DFT results

Q: What does r2SCAN+rVV10 give for BaBS₃ (P1, no. 1)?
A: The static relative permittivity εs entering the polaron model is 8.8.